compound  system  theory  remark  E_sol (from h-La2O3, releasing m-HfO2) [eV per La]
a free-standing (101) film of 6 cation layers cut from tetragonal (P42/nmc) Hf0.5Zr0.5O2  indexed on a 3.6 × 3.6 × 5.2 Å cell, Hf and Zr in alternate planes, with 2 H2O taken up on each face, doped with 2 La for Hf and 1 O vacancy per 45 Å² cell, dopants in the second cation layer at the face with the higher vacuum level before doping  r²SCAN+rVV10  not checked against measurements  -0.166